Calculated properties

Task: estimate the r²SCAN result for a self-trapped electron in zinc-blende GeSi [F-43m] (remark: no self-trapped carrier was found).
Answer: self-trapping energy E_ST 0.00 eV

Q: What does r2SCAN+rVV10 give for a self-trapped hole (STH) in ordered Cd0.75Zn0.25Se [P-43m, #215] (remark: no self-trapped carrier was found)?
A: The self-trapping energy E_ST is 0.00 eV.

Task: estimate the r²SCAN result for a self-trapped hole (STH) in yttrium silver magnesium fluoride (YAgMgF6) [P4_2nm, #102].
Answer: self-trapping energy E_ST 1.68 eV, level position above the VBM 3.48 eV, structural distortion energy ΔE_dist 1.80 eV and hopping barrier 0.66 eV

Task: estimate the r²SCAN result for a self-trapped electron in ZnGa2SiAs4 [I-42m] (remark: no self-trapped carrier was found).
Answer: self-trapping energy E_ST 0.00 eV

Q: What does r2SCAN+rVV10 give for a self-trapped hole (STH) in K3BAs2 [C2/c, #15] (remark: no self-trapped carrier was found)?
A: The self-trapping energy E_ST is 0.00 eV.

Q: What does r²SCAN give for a self-trapped hole in BaCuSeF [P4/nmm] (remark: no self-trapped carrier was found)?
A: The self-trapping energy E_ST is 0.00 eV.

Q: What does r²SCAN give for an excess electron self-trapped as a small polaron in anti-bixbyite magnesium nitride (remark: no self-trapped carrier was found)?
A: The self-trapping energy E_ST is 0.00 eV.

Q: What does r2SCAN+rVV10 give for an excess electron self-trapped as a small polaron in wurtzite indium arsenide (remark: no self-trapped carrier was found)?
A: The self-trapping energy E_ST is 0.00 eV.

Task: estimate the r²SCAN result for an excess electron self-trapped as a small polaron in potassium borohydride [P4_2/nmc, #137] (remark: no self-trapped carrier was found).
Answer: self-trapping energy E_ST 0.00 eV

Task: estimate the r²SCAN result for an excess electron self-trapped as a small polaron in hexagonal strontium aluminate [P6_3, #173] (remark: no self-trapped carrier was found).
Answer: self-trapping energy E_ST 0.00 eV

Task: estimate the r2SCAN+rVV10 result for a self-trapped hole (STH) in PtP2S6 [C2, #5] (remark: no self-trapped carrier was found).
Answer: self-trapping energy E_ST 0.00 eV

Q: What does r²SCAN give for a self-trapped hole (STH) in ordered Hf0.5Zr0.5O2 [P-1, #2]?
A: The self-trapping energy E_ST is 0.35 eV, the level position above the VBM is 1.11 eV and the structural distortion energy ΔE_dist is 0.76 eV.

Task: estimate the r2SCAN+rVV10 result for a self-trapped hole (STH) in K2GeAs2 [Ibam, #72] (remark: no self-trapped carrier was found).
Answer: self-trapping energy E_ST 0.00 eV

Task: estimate the r²SCAN result for a self-trapped hole (STH) in Ag2CdSiSe2S2 [C2, #5] (remark: no self-trapped carrier was found).
Answer: self-trapping energy E_ST 0.00 eV

Q: What does r²SCAN give for a self-trapped hole (STH) in CuPt-ordered GaAs0.5P0.5 [R3m, #160] (remark: no self-trapped carrier was found)?
A: The self-trapping energy E_ST is 0.00 eV.

Task: estimate the r²SCAN result for a self-trapped hole (STH) in dibarium silicide [Pnma, #62] (remark: no self-trapped carrier was found).
Answer: self-trapping energy E_ST 0.00 eV

Task: estimate the r²SCAN result for an excess electron self-trapped as a small polaron in sodium monophosphide [P2_12_12_1, #19] (remark: no self-trapped carrier was found).
Answer: self-trapping energy E_ST 0.00 eV

Q: What does r²SCAN give for a self-trapped electron in half-Heusler HfNiSn [F-43m] (remark: no self-trapped carrier was found)?
A: The self-trapping energy E_ST is 0.00 eV.

Q: What does r2SCAN+rVV10 give for an excess electron self-trapped as a small polaron in calcium indium arsenide (Ca3In2As4) [Pnnm, #58] (remark: no self-trapped carrier was found)?
A: The self-trapping energy E_ST is 0.00 eV.

Q: What does r²SCAN give for a self-trapped hole (STH) in PtGeSe [Pca2_1, #29] (remark: no self-trapped carrier was found)?
A: The self-trapping energy E_ST is 0.00 eV.

Q: What does r²SCAN give for an excess electron self-trapped as a small polaron in scandium(III) selenide [C2/m, #12] (remark: no self-trapped carrier was found)?
A: The self-trapping energy E_ST is 0.00 eV.

Q: What does r2SCAN+rVV10 give for a self-trapped hole (STH) in ordered CdSe0.25S0.75 [Pmn2_1, #31] (remark: no self-trapped carrier was found)?
A: The self-trapping energy E_ST is 0.00 eV.

Q: What does r²SCAN give for an excess electron self-trapped as a small polaron in alpha-BaZn2As2 (remark: no self-trapped carrier was found)?
A: The self-trapping energy E_ST is 0.00 eV.

Q: What does r²SCAN give for an excess electron self-trapped as a small polaron in Ba3Si4P6 [P2_1/m, #11] (remark: no self-trapped carrier was found)?
A: The self-trapping energy E_ST is 0.00 eV.